Formula; System; Functional; Remark; ε(+2/+1) − E_VBM (monoclinic HfO2) [eV]
V_O near the m-HfO2(001)/a-SiO2 interface; at a depth of 3.5 Å in amorphous SiO2 from interface 2, 2-fold coordinated by Si; TASK; "one site in one model; a metastable level in HSE06; includes a wider rearrangement of the stack; the same calculation in HSE06 missed its lab check"; 2.20